DFT results

[r2SCAN meta-GGA] molybdenum phosphide (P-6m2, hexagonal), interstitial germanium diffusion: Bader atomic charge of germanium in the transition-state configuration = -0.07 e, magnetic moment of Ge at the transition state = 0 μ_B, relaxation volume ΔV_rel at the transition state = 18.6 Å3, shortest Ge-P interatomic distance at the saddle point = 2.27 Å, shortest Ge-Mo interatomic distance at the saddle point = 2.44 Å
[r²SCAN on r²SCAN+rVV10 geometries] bare Ge(100) slab with p(2×2) dimer buckling, surface Ge atom (bonded to 3 Ge, and to O of the adsorbate; 0.7 Å below the adsorbate-free surface's top heavy atom) beside intact adsorbed CF3COOH, coverage 0.78 per nm²: Bader charge on Ge in the ground state = 0.48 e, Bader charge of Ge with the core hole (hole charge included) = 0.27 e
[r2SCAN meta-GGA] niobium mononitride (P-6m2, hexagonal), germanium diffusing by the vacancy mechanism, on N's site, paired with a vacancy of N (remark: a structure wasn't relaxed in its final electronic state): Bader atomic charge of germanium in the transition-state configuration = -0.57 e, magnetic moment of Ge at the transition state = 0.02 μ_B, relaxation volume ΔV_rel at the transition state = 14.8 Å3, shortest Ge-N interatomic distance at the saddle point = 2.13 Å, shortest Ge-Nb interatomic distance at the saddle point = 2.33 Å
[r2SCAN meta-GGA] an extra Ge atom in amorphous SiBCN with 8% H, charge +2, mean over cells' lowest sites (remark: the glass is a bond-switching model; the guest binds to a flaw of the glass in some cells): Ge Bader charge = 1.04 e, net spin moment = 0.0 μ_B
[r2SCAN meta-GGA] dinickel silicide (Pnma, orthorhombic), interstitial germanium diffusion, axes b < a < c: QTAIM charge of Ge in the ground-state configuration = 0.21 e, magnetic moment of Ge in the lowest-energy state = 0 μ_B, ground-state relaxation volume = 21.0 Å3, nearest germanium-nickel separation in the lowest-energy state = 2.32 Å, nearest germanium-silicon separation in the lowest-energy state = 2.73 Å
[r²SCAN on r²SCAN+rVV10 geometries] Si0.5Ge0.5(100) slab with one Si-bound OH and one Ge-bound H per dimer, alternating between the two sides of the row, surface Ge atom (bonded to H and 2 Si, and to C of the adsorbate; 1.4 Å below the adsorbate-free surface's top heavy atom) beside reacted C2H4 (inserted into a surface Ge-Si bond), coverage 0.82 per nm² (remark: one random arrangement of the alloy; other products may be lower): Bader charge on Ge in the ground state = 0.47 e, Bader charge of Ge with the core hole (hole charge included) = -0.01 e
[r2SCAN meta-GGA] Ge atom occupying an Ta site in amorphous TaC, mean over sites (remark: a learned potential made the glass): Ge Bader charge = 0.42 e, atoms-in-molecules (AIM) volume of Ge = 15.1 Å3, magnetic moment of Ge = 0 μ_B, dNN of Ge = 2.03 Å